DFT results

formula; system; method; remark; result
isolated neutral Zn–In atom pair; lowest-energy electronic solution found, classical scattering integral over the repulsive part of the pair potential, energy as E_CM; scalar-relativistic MP2; not checked against measurements; "elastic momentum-transfer cross section Q_m at 100 eV 4.42 Å²; elastic momentum-transfer cross section Q_m at 300 eV 2.85 Å²"
isolated neutral Mn–Sn atom pair; lowest-energy electronic solution found, classical scattering integral over the repulsive part of the pair potential, energy as E_CM; scalar-relativistic r2SCAN; not checked against measurements; "elastic momentum-transfer cross section Q_m at 100 eV 4.51 Å²; elastic momentum-transfer cross section Q_m at 300 eV 2.76 Å²; elastic momentum-transfer cross section Q_m at 1000 eV 1.45 Å²; elastic momentum-transfer cross section Q_m at 3000 eV 0.769 Å²"
isolated neutral Zn–Sr atom pair; lowest-energy electronic solution found, classical scattering integral over the repulsive part of the pair potential, energy as E_CM; scalar-relativistic ωB97M-V; not checked against measurements; "elastic momentum-transfer cross section Q_m at 100 eV 4.11 Å²; elastic momentum-transfer cross section Q_m at 300 eV 2.49 Å²; elastic momentum-transfer cross section Q_m at 1000 eV 1.39 Å²; elastic momentum-transfer cross section Q_m at 3000 eV 0.730 Å²"
isolated neutral Ar–Mn atom pair; lowest-energy electronic solution found, classical scattering integral over the repulsive part of the pair potential, energy as E_CM; scalar-relativistic Hartree-Fock; not checked against measurements; "elastic momentum-transfer cross section Q_m at 100 eV 3.42 Å²; elastic momentum-transfer cross section Q_m at 300 eV 1.89 Å²; elastic momentum-transfer cross section Q_m at 1000 eV 0.951 Å²; elastic momentum-transfer cross section Q_m at 3000 eV 0.443 Å²"